Q: What does DFT-r2SCAN give for orthorhombic SrCuO$_2$?
A: The highest lattice vibrational frequency is 629 cm⁻¹, the maximum longitudinal phonon frequency at the Gamma point is 628 cm⁻¹, the mean vibrational frequency is 279 cm⁻¹, the Debye temperature θ$_D$ from the average phonon frequency is 536 K, the largest frequency gap in the phonon band structure is 0 cm⁻¹ and the zero-point energy is 52.0 meV per atom.

Q: What does r²SCAN+rVV10 give for orthorhombic Y$_2$Se$_2$S [Immm]?
A: The highest lattice vibrational frequency is 332 cm⁻¹, the maximum longitudinal phonon frequency at the Gamma point is 332 cm⁻¹, the mean vibrational frequency is 156 cm⁻¹, the Debye temperature θ$_D$ from the average phonon frequency is 300 K, the largest frequency gap in the phonon band structure is 0 cm⁻¹ and the zero-point energy is 29.1 meV per atom.

Q: What does r²SCAN+U give for monoclinic Cs$_3$Co$_2$F$_9$ [C2/c]?
A: The highest lattice vibrational frequency is 569 cm⁻¹, the maximum longitudinal phonon frequency at the Gamma point is 568 cm⁻¹, the mean vibrational frequency is 219 cm⁻¹, the Debye temperature θ$_D$ from the average phonon frequency is 420 K, the largest frequency gap in the phonon band structure is 43 cm⁻¹ and the zero-point energy is 40.7 meV per atom.

Q: What does DFT-r2SCAN give for hexagonal Dy$_3$(SeO$_3$)$_4$F [P6$_3$mc] (remark: has imaginary modes)?
A: The highest lattice vibrational frequency is 893 cm⁻¹ and the maximum longitudinal phonon frequency at the Gamma point is 893 cm⁻¹.

Task: estimate the DFT-r2SCAN result for rhombohedral CaBi$_3$O$_6$ [R$\bar{3}$] (remark: has imaginary modes; may be too low, without LO-TO splitting).
Answer: highest lattice vibrational frequency 529 cm⁻¹

When Sb (R-3m) is measured, the Debye temperature is 211 K (low-temperature value).
Task: estimate the r²SCAN+rVV10 result for A7 elemental antimony.
Answer: highest lattice vibrational frequency 171 cm⁻¹, mean vibrational frequency 102 cm⁻¹, Debye temperature θ$_D$ from the average phonon frequency 196 K, largest frequency gap in the phonon band structure 12 cm⁻¹, zero-point energy 19.0 meV per atom and c$_V$(298 K) 0.200 J/(g K)

Q: What does DFT-r2SCAN give for trigonal MgPdTeO$_6$ [P$\bar{3}$1c]?
A: The highest lattice vibrational frequency is 714 cm⁻¹, the maximum longitudinal phonon frequency at the Gamma point is 714 cm⁻¹, the mean vibrational frequency is 414 cm⁻¹, the Debye temperature θ$_D$ from the average phonon frequency is 794 K, the largest frequency gap in the phonon band structure is 114 cm⁻¹ and the zero-point energy is 77.0 meV per atom.

Task: estimate the DFT-r2SCAN result for trigonal CaPdF$_6$ [P$\bar{3}$1c].
Answer: highest lattice vibrational frequency 663 cm⁻¹, maximum longitudinal phonon frequency at the Gamma point 663 cm⁻¹, mean vibrational frequency 296 cm⁻¹, Debye temperature θ$_D$ from the average phonon frequency 567 K, largest frequency gap in the phonon band structure 204 cm⁻¹ and zero-point energy 55.0 meV per atom